First-principles data

Task: estimate the HSE06 hybrid DFT result for M-type LuTaO4 (C2/c, monoclinic).
Answer: net moment 0.00 μB per atom

Q: What does r2SCAN meta-GGA give for Ac2Ti2O7 (Cmc21, orthorhombic)?
A: The energy given off on taking up solid Si is 0.51 eV per Si atom and the mass that the first step takes up as Si is 2.3 %.

Task: estimate the vdW-DF-cx result for CsLiPtSe3 (P21/m, monoclinic).
Answer: density 6.23 g/cm³

Q: What does HSE06 hybrid DFT give for LaF3 (P63/mmc, hexagonal)?
A: The calculated least direct gap is 9.49 eV.
Measurements on LaF3 (P-3c1) find a band gap of 9.7 eV.

Q: What does HSEsol give for stannite Cu2CdSiTe4 (I-42m, tetragonal)?
A: The calculated band gap is 1.33 eV.

Q: What does r2SCAN meta-GGA give for Ba2Rh3ZnP4 (C222, orthorhombic)?
A: The energy of formation is -0.93 eV per atom.

Q: What does GGA-PBEsol give for LuFe4Si2 (P42/mnm, tetragonal)?
A: The volume is 12.6 Å³ per atom.

Task: estimate the GGA-PBE result for Cs4CdSb2 (R-3m, rhombohedral).
Answer: net moment 0.00 μB per atom

Q: What does HSE06 hybrid DFT give for Pb2MgF6 (P42/mnm)?
A: The net moment is 0.00 μB per atom.

Q: What does GGA-PBE give for VNiGe (Pnma)?
A: The density is 7.68 g/cm³, the energy above competing phases is -4 meV/atom, the cohesive energy is 4.96 eV/atom and the states at Fermi level is 0.95 per eV per atom.

Q: What does r2SCAN+rVV10 give for NiCoFe2Se8 (P2, monoclinic)?
A: The net moment is 0.25 μB per atom.

Task: estimate the r2SCAN meta-GGA result for La2Ni2O5 (P4/mmm, tetragonal).
Answer: net moment 0.00 μB per atom

Q: What does GGA-PBE give for Li2SiO3 (Cmc21, orthorhombic)?
A: The energy of formation is -2.53 eV per atom.
Measurements on it find a formation enthalpy of -1649.5 kJ/mol (orthorhombic, 298.15 K).

Q: What does HSE06 hybrid DFT give for TlSiTe2 (P21/c, monoclinic)?
A: The calculated least direct gap is 1.80 eV.

Task: estimate the PBEsol, harmonic result for BaPtO3 (P63mc, hexagonal).
Answer: lowest optical phonon at Γ (negative if imaginary) by PBEsol 60 cm⁻¹, highest phonon at Γ without the LO shift by PBEsol 619 cm⁻¹, lowest phonon among the waves that double the cell (negative if imaginary) by PBEsol 28 cm⁻¹, most imaginary phonon (negative, or 0 if there is none) by PBEsol 0 cm⁻¹, top of the phonon spectrum by PBEsol 624 cm⁻¹ and mean phonon frequency by PBEsol 316 cm⁻¹

Q: What does r2SCAN+D4 give for Hg2PtO4 (Pbam, orthorhombic) (spin-unpolarized)?
A: The volume is 12.9 Å³ per atom.